According to PET-MAD-S 1.6 (machine-learned potential), yttrium oxytelluride (I4/mmm, no. 139) (pressure: 2.5 GPa) has an average volume per atom of 18 A^3/atom. At the SevenNet-l3i5 (machine-learned potential) level, BiMoN3 (Cmcm, no. 63) shows an average volume per atom of 15 A^3/atom. According to DFT (LDA), TiNbGe2As2 (P4mm) has an average volume per atom of 16 A^3/atom. According to PET-OMat-S (machine-learned potential), LiZrPtIn (F-43m, no. 216) has an average volume per atom of 17 A^3/atom. At the DFT (r2SCAN) level, Mg3In (P63/mmc) shows an average volume per atom of 22 A^3/atom. At the MACE-MPA-0 (machine-learned potential) level, RbMgN3O6 (R3, no. 146) shows an average volume per atom of 14 A^3/atom. According to DFT (LDA), TiIrRhSn (I-4m2, no. 119) has an average volume per atom of 15 A^3/atom. At the LAK level, MgIn2GeN4 (I-42m, no. 121) shows an average volume per atom of 14 A^3/atom. According to DFT (PBEsol), HfTa2Nb3C6 (P4/mmm, no. 123) has an average volume per atom of 11 A^3/atom. At the DFT (PBEsol) level, KRbTl2O2 (Cm, no. 8) (-1.6% isotropic strain within the (010) plane) shows an average volume per atom of 24 A^3/atom. According to rev-vdW-DF2, LiBaP (P-6m2, no. 187) has an average volume per atom of 25 A^3/atom. At the PET-OMat-S+D3(BJ) (machine-learned potential) level, RbHCl2 (I4/mcm, no. 140) shows an average volume per atom of 26 A^3/atom. At the DFT (r2SCAN) level, BaMg (Pmma) shows an average volume per atom of 42 A^3/atom. At the DFT (PBEsol) level, MgCN2 (R-3m) (at 8 GPa) shows an average volume per atom of 10 A^3/atom. According to hybrid DFT (HSE06), Ta4CuGa (I422, no. 97) has an average volume per atom of 16 A^3/atom. At the PET-OMat-S (machine-learned potential) level, In2SnS (I-42d, no. 122) shows an average volume per atom of 32 A^3/atom. According to PET-OMAD-S (machine-learned potential), TaTiN2 (P-62m, no. 189) has an average volume per atom of 10 A^3/atom. At the hybrid DFT (HSE06) level, Sr2Ag3In (Cm, no. 8) (pressure: 2 GPa) shows an average volume per atom of 26 A^3/atom. At the PET-OMat-S (machine-learned potential) level, TiNbCuAl3 (R3m) shows an average volume per atom of 15 A^3/atom. According to BEEF-vdW, BaGa (R-3m, no. 166) ([11-20] axis strained uniaxially by +3%) has an average volume per atom of 41 A^3/atom. At the r2SCAN+rVV10 level, CaZrHf2O7 (C2) shows an average volume per atom of 15 A^3/atom. At the DFT (r2SCAN) level, Ta2WMoP4 (P-6m2, no. 187) shows an average volume per atom of 15 A^3/atom. According to LAK, KRbMg2Bi2 (P4mm, no. 99) has an average volume per atom of 36 A^3/atom. According to hybrid DFT (HSE06), Ba2CdGa2O6 (C2/m, no. 12) has an average volume per atom of 16 A^3/atom.